{"compound": "Sb2S3", "space_group": "C2/m", "system": "+1.5% biaxial strain in the (001) plane", "method": "PBE+D3(BJ)", "strain energy [meV/atom]": 2.280, "mean in-plane stress (negative in compression) [GPa]": 1.004}
{"compound": "rhombohedral Cd2PI", "space_group": "R3m", "system": "-1.5% equibiaxial strain in (0001), other strain components zero", "method": "PBE+D3(BJ)", "strain energy [meV/atom]": 5.306, "mean in-plane stress (negative in compression) [GPa]": -1.668}
{"compound": "In2GaAl2P5", "space_group": "R3m", "system": "+3.6% uniaxial strain along [1-100], other dimensions held", "method": "DFT-PBEsol", "strain energy [meV/atom]": 11.84, "uniaxial stress σ (positive in tension) [GPa]": 4.620}
{"compound": "orthorhombic CdZrNi2In", "space_group": "Cmmm", "system": "[001] axis strained uniaxially by +1%", "method": "MACE-MPA-0 (machine-learned potential)", "remark": "doubtful: it relaxed to a cell whose proportions differ from the given one's by over 8%", "strain energy [meV/atom]": 0.240, "uniaxial stress σ (positive in tension) [GPa]": 0.396}